According to HSE, substitutional cadmium on the aluminum site (4-fold site) in orthorhombic Ba$_7$Al$_4$Ge$_9$ in Fmm2, No. 42 (1 of 8 replaced) has an average DOS within approximately ±0.4 eV of the Fermi level of 0.256 states/eV per atom.
According to r2SCAN+rVV10, substitutional phosphorus on the carbon site in trigonal CV$_2$ in P$\bar{3}$m1, No. 164 (1 of 9 replaced) has an average DOS within approximately ±0.4 eV of the Fermi level of 0.566 states/eV per atom.
According to HSE, a neutral zirconium antisite on the strontium site in cubic Sr$_2$ZrAlO$_6$ in Fm$\bar{3}$m, No. 225 (cell size N$_{atoms}$ = 30) has an average DOS within approximately ±0.4 eV of the Fermi level of 0.273 states/eV per atom.
According to OFR2, substitutional cadmium on the gallium site in orthorhombic Ba$_2$Pt$_5$Ga$_4$ in Fmmm, No. 69 (1 of 12 replaced) has an average DOS within approximately ±0.4 eV of the Fermi level of 0.383 states/eV per atom.
At the GGA-PBEsol level, a neutral missing silver atom (site 5 of 5) in tetragonal Au$_3$Ag$_{12}$In in P4/mmm, No. 123 (cell size N$_{atoms}$ = 32) shows an average DOS within approximately ±0.4 eV of the Fermi level of 0.278 states/eV per atom.
At the HSE level, a neutral V interstitial in Ta3NbV2C3 in Cm (27-atom cell) shows an average DOS within approximately ±0.4 eV of the Fermi level of 0.304 states/eV per atom.
At the rMS-RPBEl level, substitutional aluminum on the zinc site (next to 3 Au and 9 Zn) in hexagonal AuZn$_5$ in P$\bar{6}$2m, No. 189 (doped with 6.67% aluminum) shows an average DOS within approximately ±0.4 eV of the Fermi level of 0.198 states/eV per atom.
According to vdW-DF3-opt1, a neutral carbon interstitial in tetragonal Hf$_2$TiGe$_2$ in P4/mbm, No. 127 (cell size N$_{atoms}$ = 30) has an average DOS within approximately ±0.4 eV of the Fermi level of 0.658 states/eV per atom.
At the vdW-DF2 level, trigonal AgCu$_8$In$_3$ in P3m1, No. 156 shows an average DOS within approximately ±0.4 eV of the Fermi level of 0.311 states/eV per atom.
According to r²SCAN, substitutional copper on the nickel site in monoclinic Co$_2$NiB in C2, No. 5 (1 of 8 replaced) has an average DOS within approximately ±0.4 eV of the Fermi level of 0.686 states/eV per atom, an electron spin polarization in an energy window around E$_F$ of -49.81 %, a cell spin magnetic moment of 26.18 μB and a maximum atom-resolved spin moment of 1.818 μB.
According to HSE, substitutional hafnium on the titanium site in orthorhombic TiTa$_4$NbC$_6$ in Pmm2, No. 25 (1 of 4 replaced) has an average DOS within approximately ±0.4 eV of the Fermi level of 0.259 states/eV per atom.
According to optB88-vdW, substitutional tantalum on the zirconium site (site 2 of 2) in orthorhombic ScHfZr$_2$ in Pnma, No. 62 (1 of 16 replaced) has an average DOS within approximately ±0.4 eV of the Fermi level of 1.032 states/eV per atom.